First-principles data

r2SCAN+D3(BJ) run on AgCN in No. 160 (remark: doubtful: it relaxed to a cell whose proportions differ from the given one's by over 8%) finished: theoretical energy gap = 3.18 eV
DFT-PBEsol run on WMo2Cr in No. 216, (001)-plane biaxial strain: -2.25% finished: strain-induced change in total energy = 27.16 meV/atom, average in-plane stress (tensile positive) = -13.57 GPa
DFT (LDA) run on tetragonal Fe2B in No. 140, 8 GPa finished: net magnetic moment μ = 1.26 μ_B/atom; vs expt.: Fe2B (I4/mcm) at ambient pressure: saturation moment per atom = 1.27 μB (0 K, absolute saturation)
DFT (r2SCAN) run on LuCuO2 in No. 194 finished: lowest zone-center optical phonon frequency (negative if imaginary) = 29.26 cm-1, ⟨ε∞⟩ = 4.796, orientationally averaged refractive index in the long-wavelength limit = 2.190, birefringence Δn (ne − no) = -0.176
optB88-vdW run on Ti10CdIn in No. 12 (remark: doubtful: it includes the strain energy of another functional's geometry) finished: ΔH_mix relative to Ti5In (Cmmm) and Ti5Cd (Cmmm) = -2.368 meV/atom
DFT (r2SCAN) run on Al2In2PAsSb2 in No. 8 finished: theoretical energy gap = 0.17 eV
SevenNet-0 (machine-learned potential) run on Cu2SiO3 in No. 36 (remark: doubtful) finished: mean atomic volume = 13.7 Å³/atom
DFT-PBEsol run on CsSr2SbO in No. 123 finished: bulk elastic modulus = 40 GPa